{"compound": "Li3In", "space_group": "Fm-3m", "system": "with the lattice vectors of Li3Cd", "method": "PBEsol", "density of states within about 0.2 eV of the Fermi level [states/eV per atom]": 0.391, "mean Fermi velocity [10⁵ m/s]": 8.555, "shear modulus (Hill average) [GPa]": 15.86, "Young's modulus (Hill average) [GPa]": 39.74, "elastic constant C11 [GPa]": 35.29, "elastic constant C12 [GPa]": 22.53}
{"compound": "α-manganese telluride", "system": "under biaxial strain of -3% in the (0001) plane", "method": "PBE+rVV10L", "remark": "doubtful", "density of states within about 0.2 eV of the Fermi level [states/eV per atom]": 0.190}
{"compound": "MnFe2NiB2", "space_group": "Fmm2", "method": "LDA", "density of states within about 0.2 eV of the Fermi level [states/eV per atom]": 0.586, "spin polarisation near the Fermi level [%]": 7.82, "largest spin moment on one atom [μB]": 2.288}
{"compound": "MnP-type FeP", "space_group": "Pnma", "method": "LDA", "remark": "not the ground state", "density of states within about 0.2 eV of the Fermi level [states/eV per atom]": 0.495, "spin polarisation near the Fermi level [%]": -44.76, "largest spin moment on one atom [μB]": 0.406, "experimental value": "ordered moment 0.41 μB (MnP type, for Fe, double-helix order)"}
{"compound": "CoAgCu2", "space_group": "C2/m", "method": "LDA", "density of states within about 0.2 eV of the Fermi level [states/eV per atom]": 0.975, "mean Fermi velocity [10⁵ m/s]": 2.763, "spin polarisation near the Fermi level [%]": -64.11, "largest spin moment on one atom [μB]": 1.524}
{"compound": "Pd3Ag3Sn2", "space_group": "Pmm2", "system": "with the lattice vectors of Ni3Ag3Sn2", "method": "PBEsol", "density of states within about 0.2 eV of the Fermi level [states/eV per atom]": 0.335}
{"compound": "BaMg4Si3", "space_group": "P4/mmm", "method": "PBE", "density of states within about 0.2 eV of the Fermi level [states/eV per atom]": 0.168}
{"compound": "InAgO", "space_group": "P4/mmm", "system": "with the lattice vectors of InNaO", "method": "LDA", "density of states within about 0.2 eV of the Fermi level [states/eV per atom]": 0.209, "mean Fermi velocity [10⁵ m/s]": 5.766}
{"compound": "TiPdSi2", "space_group": "Pmc21", "method": "r2SCAN", "density of states within about 0.2 eV of the Fermi level [states/eV per atom]": 0.374}
{"compound": "cobalt tetraphosphide (CoP4)", "space_group": "Immm", "method": "PBE+D3(BJ)", "density of states within about 0.2 eV of the Fermi level [states/eV per atom]": 0.487}
{"compound": "Mo2SeTe3", "system": "sheet, +3% biaxial strain in its plane", "method": "rSCAN", "density of states within about 0.2 eV of the Fermi level [states/eV per atom]": 0.274}
{"compound": "Co2FeAl", "space_group": "Fm-3m", "method": "SCAN", "remark": "doubtful", "density of states within about 0.2 eV of the Fermi level [states/eV per atom]": 0.204, "spin polarisation near the Fermi level [%]": 91.55}
{"compound": "Ta2Br", "space_group": "C2/m", "method": "r2SCAN+SOC", "density of states within about 0.2 eV of the Fermi level [states/eV per atom]": 0.763, "mean Fermi velocity [10⁵ m/s]": 3.604}
{"compound": "FeB-type TiSi", "space_group": "Pnma", "system": "+2.25% biaxial strain in the (001) plane, other dimensions held", "method": "r2SCAN", "density of states within about 0.2 eV of the Fermi level [states/eV per atom]": 0.291, "energy relative to the unstrained cell [meV/atom]": 15.54, "mean in-plane stress, positive in tension [GPa]": 7.519}
{"compound": "Sr2TaSnO6", "space_group": "P4/mmm", "method": "r2SCAN", "remark": "doubtful", "density of states within about 0.2 eV of the Fermi level [states/eV per atom]": 0.119}
{"compound": "InTiCN", "space_group": "P4/mmm", "method": "PW91", "density of states within about 0.2 eV of the Fermi level [states/eV per atom]": 0.326, "mean Fermi velocity [10⁵ m/s]": 5.138}